Computed values

Q: What does HSE06 give for Ga on Al's site next to Mg on Al's site in θ-Al2O3 [C2/m] (charge +1, spin 1, on the Al site with 4 O at a mean 1.77 Å and the Al site with 6 O at a mean 1.93 Å, about C1 symmetry, nucleus: Ga with 4 O at 1.81 to 1.85 Å, part of the defect, 4.24 Å from the atom with the most spin) (remark: the isotropic part lacks core polarization)?
A: The gallium-69 hyperfine parameter along the principal axis of weakest coupling is -1.21 MHz, the ⁶⁹Ga A-tensor eigenvalue of intermediate magnitude is -1.60 MHz and the ⁶⁹Ga principal hyperfine coupling constant (largest in magnitude) is -1.63 MHz.

Task: estimate the r²SCAN+rVV10 with HSE06 band edges result for the Fe interstitial in ordered In0.75Al0.25As [P-43m, #215] (ordered alloy, under the most favorable growth conditions for the defect, Δμ_Fe = -0.01 eV relative to the elemental phase) (remark: a lower state may be missing; not checked against measurements).
Answer: formation energy in the +3 charge state with the Fermi level at the valence band maximum 0.87 eV, formation energy in the +2 charge state with the Fermi level at the valence band maximum 0.80 eV, formation energy in the +1 charge state with the Fermi level at the valence band maximum 1.36 eV and formation energy with the Fermi level at midgap 1.84 eV

Q: What does HISS give for an O vacancy with added H near the interface of amorphous Al2O3 on monolayer MoS2 (1.5 angstroms inside the Al2O3 (amorphous) from interface 1) (remark: one site in one model; shallow levels aren't counted; the passivant doesn't stay bonded at the defect; includes a wider rearrangement of the stack; its depth differs with its charge)?
A: The charge state of lowest formation energy for EF at the MoS2 monolayer VBM is 3 e and the thermodynamically stable charge state q at EF = Ec of monolayer MoS2 is 1 e.

Task: estimate the r²SCAN+rVV10 result for the Co_4 cluster on α-cristobalite SiO2(101) (2.4 OSiMe3/nm², 2.4 OH/nm²) (minimum-energy surface-parallel geometry) (remark: may include a change of the surface itself; an atom lies within the surface; the flat form isn't level).
Answer: r_min(Co-Co) within the cluster 2.24 Å, shortest distance to a surface H atom 1.79 Å, net Bader charge of the cluster 0.26 e, net spin magnetization of the cluster by Hirshfeld partitioning 7.9 μB and energy to detach the cluster from the support with its shape held frozen (positive if bound) 1.56 eV